Calculated properties

compound & symmetry & system & theory & remark & result \\
\hline
Nb3Al & Pm-3n & free-standing 0.92 nm diameter [110] nanowire, 28 atoms per repeat, as Al7Nb21 & RPBE on rescaled r²SCAN geometries & functionals differ widely on its moments & highest atom-resolved magnetic moment 0.16 μ_B; minimum local magnetic moment (negative if antiparallel to the largest) -0.02 μ_B; net magnetic moment per 28-atom cell (sum of atomic moments) 0.69 μ_B \\
ZrSi2 & Cmcm & free-standing 0.93 nm diameter [100] nanowire, 15 atoms per repeat, as Zr5Si10 & r²SCAN & partly reconstructed from the ideal cut; magnetic here, unlike the bulk, perhaps spuriously; its moments gain little, and may vanish with more k-points & highest atom-resolved magnetic moment 0.20 μ_B; minimum local magnetic moment (negative if antiparallel to the largest) -0.01 μ_B; net magnetic moment per 15-atom cell (sum of atomic moments) 0.56 μ_B \\
zirconium trialuminide & #139 & free-standing [100] nanowire (d = 0.81 nm), Strukturbericht D0₂₃, 12 atoms per translational repeat, stoichiometry Al9Zr3 & PBEsol on rescaled r²SCAN geometries & functionals differ widely on its moments; its moments gain little, and may vanish with more k-points & highest atom-resolved magnetic moment 0.00 μ_B \\
molybdenum phosphide & #187 & free-standing [2-1-10] nanowire (d = 1.91 nm), 64-atom Mo32P32 repeat unit & RPBE on rescaled r²SCAN geometries & - & highest atom-resolved magnetic moment 0.71 μ_B; minimum local magnetic moment (negative if antiparallel to the largest) -0.08 μ_B; net magnetic moment per 64-atom cell (sum of atomic moments) 1.29 μ_B \\
vanadium carbide & #225 & (110) cleavage, cleavage across an interplanar gap of 1.47 Å, exposing V and C atoms on each side & r²SCAN & r2SCAN probably overstates the clean faces' magnetism & maximum local magnetic moment at a rigid opening of 0.8 Å 0.53 μ_B; maximum local magnetic moment at a rigid opening of 1.05 Å 0.71 μ_B; maximum local magnetic moment at a rigid opening of 1.4 Å 0.92 μ_B; maximum local magnetic moment at a rigid opening of 1.9 Å 1.00 μ_B; maximum local magnetic moment at a rigid opening of 2.6 Å 1.03 μ_B; maximum local magnetic moment at a rigid opening of 3.6 Å 1.03 μ_B \\
ruthenium & #194 & freestanding 0.68-nm-thick (11-20)-oriented thin film, slab of 5 atomic layers, ordered H adlayer (5 atoms/nm²) on the top surface & PBEsol on rescaled r²SCAN geometries & functionals differ widely on its moments & highest atom-resolved magnetic moment 0.08 μ_B; minimum local magnetic moment (negative if antiparallel to the largest) -0.06 μ_B; net magnetic moment per 11-atom cell (sum of atomic moments) 0.04 μ_B \\
CoAl & Pm-3m & free-standing 2.11 nm diameter [100] nanowire, 88 atoms per repeat, as Al44Co44 & RPBE on rescaled PBEsol geometries & - & highest atom-resolved magnetic moment 1.48 μ_B; minimum local magnetic moment (negative if antiparallel to the largest) -0.32 μ_B; net magnetic moment per 88-atom cell (sum of atomic moments) 10.32 μ_B \\
dinickel silicide & #62 & free-standing [010] nanowire (d = 1.05 nm), 30-atom Ni20Si10 repeat unit & PBEsol on rescaled r²SCAN geometries & functionals differ widely on its moments; its moments gain little, and may vanish with more k-points & highest atom-resolved magnetic moment 0.00 μ_B \\
ditantalum silicide & #140 & free-standing [001] nanowire (d = 0.64 nm), 10-atom Ta6Si4 repeat unit & RPBE on rescaled r²SCAN geometries & functionals differ widely on its moments & highest atom-resolved magnetic moment 0.09 μ_B; minimum local magnetic moment (negative if antiparallel to the largest) -0.09 μ_B; net magnetic moment per 10-atom cell (sum of atomic moments) 0.00 μ_B \\
OsAl & #221 & freestanding 0.21-nm-thick (110)-oriented thin film, 1-atom-thick layer & PBEsol on rescaled r²SCAN geometries & the relaxation wasn't fully converged & highest atom-resolved magnetic moment 1.16 μ_B; minimum local magnetic moment (negative if antiparallel to the largest) -0.02 μ_B; net magnetic moment per 2-atom cell (sum of atomic moments) 1.14 μ_B \\
VSi2 & P6222 & free-standing 0.95 nm diameter [0001] nanowire, 36 atoms per repeat, as V12Si24 & PBEsol on rescaled r²SCAN geometries & - & highest atom-resolved magnetic moment 1.84 μ_B; minimum local magnetic moment (negative if antiparallel to the largest) -1.13 μ_B; net magnetic moment per 36-atom cell (sum of atomic moments) 1.85 μ_B \\
Ti & P63/mmc & free-standing 2.9 nm thick (10-11) film, 26 atomic layers, both faces Ti-terminated and cut 0.37 Å above the next layer & PBEsol on rescaled r²SCAN geometries & functionals differ widely on its moments & highest atom-resolved magnetic moment 0.39 μ_B; minimum local magnetic moment (negative if antiparallel to the largest) -0.02 μ_B; net magnetic moment per 26-atom cell (sum of atomic moments) 1.04 μ_B \\
nickel & #225 & freestanding 0.4-nm-thick (111)-oriented thin film, 2-layer slab & GGA-PBEsol & - & highest atom-resolved magnetic moment 0.69 μ_B; net magnetic moment per 2-atom cell (sum of atomic moments) 1.38 μ_B \\
CoSi & P213 & free-standing 0.66 nm thick (100) film, 12 atomic layers, both faces Co/Si-terminated and cut 0.87 Å above the next Co/Si layer, with 5.2 Cl atoms/nm² adsorbed in an ordered layer on the top face & PBEsol on rescaled r²SCAN geometries & a lower magnetic state may have been missed; functionals differ widely on its moments & highest atom-resolved magnetic moment 0.39 μ_B; minimum local magnetic moment (negative if antiparallel to the largest) -0.13 μ_B; net magnetic moment per 13-atom cell (sum of atomic moments) 0.14 μ_B \\
zirconium carbide & #225 & (111) cleavage, cleaved between atomic layers 1.36 Å apart, one surface Zr-terminated and the other C-terminated & r²SCAN & r2SCAN probably overstates the clean faces' magnetism & maximum local magnetic moment at a rigid opening of 1.9 Å 0.80 μ_B; maximum local magnetic moment at a rigid opening of 3.6 Å 0.95 μ_B; maximum local magnetic moment at large rigid separation 0.97 μ_B \\
osmium monosilicide & #221 & freestanding 1.03-nm-thick (100)-oriented thin film, 7 atomic planes, top and bottom surfaces terminated by silicon & RPBE on rescaled r²SCAN geometries & functionals differ widely on its moments & highest atom-resolved magnetic moment 0.00 μ_B \\
TaSi2 & P6222 & free-standing 1.07 nm diameter [2-1-10] nanowire, 30 atoms per repeat, as Ta10Si20 & r²SCAN & partly reconstructed from the ideal cut; magnetic here, unlike the bulk, perhaps spuriously; functionals differ widely on its moments & highest atom-resolved magnetic moment 0.19 μ_B; minimum local magnetic moment (negative if antiparallel to the largest) -0.01 μ_B; net magnetic moment per 30-atom cell (sum of atomic moments) 0.47 μ_B \\
TiAl & P4/mmm & free-standing 1.83 nm thick (110) film, indices of the four-atom cell, 13 atomic layers, both faces Al-terminated & PBEsol on rescaled r²SCAN geometries & functionals differ widely on its moments & highest atom-resolved magnetic moment 0.00 μ_B \\
hafnium disilicide & #63 & free-standing [100] nanowire (d = 0.92 nm), 15-atom Hf5Si10 repeat unit & PBEsol on rescaled r²SCAN geometries & partly reconstructed from the ideal cut; its moments gain little, and may vanish with more k-points & highest atom-resolved magnetic moment 0.11 μ_B; minimum local magnetic moment (negative if antiparallel to the largest) 0.00 μ_B; net magnetic moment per 15-atom cell (sum of atomic moments) 0.35 μ_B \\